Simulation summary

compound, symmetry, functional, G0W0 electron lifetime at 2 eV [fs], λ_IMFP of electrons at an energy of 2 eV (G0W0) [nm], λ_IMFP of electrons at an energy of 5 eV (G0W0) [nm], hot-hole lifetime at 2 eV (G0W0) [fs], hole IMFP at 2 eV (G0W0) [nm]
AlFe5Si4, P4/mmm, G₀W₀@r2SCAN, 8.5, 4.2, 1.83, 5.9, 0.9
As2Cu4K, R-3m, G₀W₀@r2SCAN, 11.2, 5.9, 1.5, 6.9, 0.83